Simulation summary

1. Si3C in P3m1, #156: DFT (r2SCAN) N(E) within ~0.4 eV of EF 0.158 states/eV per atom
2. V3GeS4O in P-6m2, #187: SCAN N(E) within ~0.2 eV of EF 0.252 states/eV per atom, spin polarization ratio near the Fermi energy 71.22 %, largest atomic spin magnetic moment 2.538 μB
3. Pb10S9Se in C2/m: PET-OMAD-S (machine-learned potential) lowest zone-center optical phonon frequency (negative if imaginary) 23.51 cm⁻¹
4. 1T-CrSe2: DFT (PBE) N(E) within ~0.2 eV of EF 0.528 states/eV per atom, average Fermi velocity 4.115 10⁵ m/s, spin polarization ratio near the Fermi energy 65.57 %, largest atomic spin magnetic moment 2.886 μB
5. ordered Sn0.25Si0.25Ge0.5 in P-4m2, #115: DFT (PBEsol) (remark: without LO-TO splitting) highest optical phonon frequency at Γ 366 cm⁻¹
6. Zr4CN3 in Pm-3m: DFT-LDA volume per atom 11.8 Å^3/atom
7. CoNi3Si8 in Cmmm, #65, +2% biaxial strain in the (001) plane: GFN1-xTB (tight binding) volume per atom 14.8 Å^3/atom
8. Li9Si4 in P63/mmc, #194: DFT (PBE) volume per atom 15.1 Å^3/atom
9. CeIrAs in P63/mmc, #194: PET-OMat-S (machine-learned potential) (remark: without LO-TO splitting) highest optical phonon frequency at Γ 228 cm⁻¹
10. ScV6Sn6 in P6/mmm: DFT (PBE) ΔHf -0.20 eV per atom
11. Lu2Ga2P2SbAs in Pmm2: SevenNet-0 (machine-learned potential) (remark: without LO-TO splitting) highest optical phonon frequency at Γ 313 cm⁻¹
12. Cs2SnBrClI4 in I4mm: DFT (PBEsol) (remark: doubtful: the gap is so narrow that the bands may be inverted) CBM effective mass 0.25 m0
13. Ti2Pt3Se10 in P-3m1, #164, -1.2% biaxial strain in the (0001) plane: PBE+D3(BJ) length of lattice vector a 3.632 Å, c-axis length 26.75 Å, ρ 7.994 g/cc, average distance from each atom to its closest neighbor 2.527 Å, shortest Se nearest-neighbour distance 2.495 Å, distance from Se to its farthest first-shell neighbor 2.580 Å
14. KBiTe2 in R-3m, +1.6% biaxial strain in the (0001) plane: DFT (PBE) volume per atom 38.7 Å^3/atom
15. In4Ga3AlN8 in Pm, #6, -2% biaxial strain in the (001) plane: DFT (PBE) hole effective mass (harmonic mean over directions) 0.228 m0, E(ε) − E(0) 8.647 meV atom⁻¹, average of the two in-plane principal stresses (tension taken as positive) -5.055 GPa
16. ordered MoSe1.75S0.25, 2D sheet, +2% biaxial strain in its plane: DFT (PBE) (remark: doubtful) electron affinity χ 3.91 eV